First-principles data

When NaPO<sub>3</sub> [R3m] (in the unit cell of AgPO<sub>3</sub>) is calculated with rev-vdW-DF2, the lowest optical phonon frequency at Γ (imaginary shown as negative) is -89.64 cm^-1.